First-principles data

At the PET-OMat-S (machine-learned potential) level, Pt₂PdNi₃ (112̄0) (space group P3m1) (6.7-Å-thick slab) shows a specific surface energy of 2.03 J/m². According to r²SCAN+D3(BJ)-ATM, the (010) surface of Y5HfN6 (space group C2/m) (15.2 Å film) has a specific surface energy of 2.42 J/m². At the DFT-PBEsol level, rock-salt silver chloride (001) (space group Fm3̄m) (13.6-Å-thick slab) shows a specific surface energy of 0.20 J/m². At the DFT (LDA) level, La₃Pt₃P₂ (110) (space group Cmcm) (7.8-Å-thick slab) (remark: doubtful: it includes the strain energy of another functional's geometry) shows a specific surface energy of 1.50 J/m². According to DFT-r2SCAN, the (10-10) surface of Mg6RhBi2 (space group P-62m) (21.1 Å film) has a specific surface energy of 0.44 J/m². According to PET-OMat-S (machine-learned potential), La₂Pd₃Zn₆ (101̄0) (space group P6̄2m) (19.8-Å-thick slab) has a specific surface energy of 0.90 J/m². According to r²SCAN+D3(BJ)-ATM, RbSr₂TaO₅ (010) (space group Immm) (6.2-Å-thick slab) has a specific surface energy of 1.07 J/m². At the MACE-MPA-0 (machine-learned potential) level, ZrNi₂Sn (112̄0) (space group P6₃/mmc) (10.6-Å-thick slab) shows a specific surface energy of 1.64 J/m².